Within GAM, MgPb5Se2Te4 [#156] is found to have an effective mass of electrons of 0.25 m_0.
Within r2SCAN+rVV10, MoTlOCl4 [#5] (remark: doubtful) is found to have an effective mass of electrons of 4.18 m_0.
Within PBEsol, AgHF2 [P63/mmc] is found to have an effective mass of electrons of 0.55 m_0.
C4H5N3O5 [#2] (ε_biax = -1.2% in the (001) plane) was studied in r2SCAN+D4 (remark: doubtful), where its effective mass of electrons equals 4.68 m_0.